With DFT (PBEsol), we obtain for 15R-SiC [R3m, no. 160] an orientationally averaged effective hole mass (harmonic average) of 0.618 m_0. Experimentally, SiC (alpha, wurtzite, P63mc) has a hole mass of 1 m_e (300 K).
With GLLB-SC, we obtain for trigonal Mg2Cd4S3Te3 [P3m1, no. 156] a calculated minimum direct energy gap of 1.136 eV.
With PBE+D3(BJ), we obtain for As2SeTe2 [R3m] a formation enthalpy of -0.04 eV/atom.
With PBE+D3(BJ), we obtain for monoclinic VBrCl [Cm, no. 8] (-0.5% [100] uniaxial strain) a highest spin magnetic moment among all atomic sites of 2.318 μ_B, an energy relative to the unstrained structure of 0.090 meV/atom and a σ_uniaxial (tensile > 0) of -0.261 GPa.
Calculations on Heusler TiRu2Al with BLYP yield a density of states N(E) averaged over approximately EF ± 0.2 eV of 0.914 states/eV per atom and an average electron speed at the Fermi level of 3.265 10⁵ m/s.
With HSE06 hybrid DFT, we obtain for trigonal HgZn3S3Se [P3m1, no. 156] (+2% [1-100] uniaxial strain) a calculated minimum direct energy gap of 1.933 eV.
Calculations on tetragonal LaH2F [P4/mmm, no. 123] with PET-MAD-S 1.6 (machine-learned potential) yield a shear modulus (VRH average) of 18.54 GPa, a Hill Young's modulus EH of 48.69 GPa, an elastic constant C11 of 110.2 GPa, an elastic constant C12 of 5.46 GPa, an elastic constant C13 of -9.26 GPa and an elastic constant C33 of 209.1 GPa.
With r2SCAN meta-GGA, we obtain for orthorhombic Mg3Cd2Zn3Te8 [Cmm2, no. 35] an orientationally averaged effective hole mass (harmonic average) of 0.322 m_0.
Calculations on Cu2TlSe2 [I4/mmm] with vdW-DF-cx yield a density of states N(E) averaged over approximately EF ± 0.2 eV of 0.505 states/eV per atom.
Calculations on monoclinic NbWHf2O8 [Cm, no. 8] with PET-OMat-S (machine-learned potential) (remark: doubtful: it relaxed to a cell whose proportions differ from the given one's by over 8%) yield a frequency of the lowest Γ-point optical mode (negative values denote imaginary frequencies) of 58.07 cm⁻¹.
Calculations on hexagonal InGe2N [P63/mmc, no. 194] with DFT (PBE) (remark: doubtful) yield a density of states N(E) averaged over approximately EF ± 0.2 eV of 0.323 states/eV per atom.
Calculations on monoclinic TaVO5 [P2/m, no. 10] (at p = 5 GPa) with BLYP (remark: doubtful) yield an average electron effective mass of 0.78 m_0.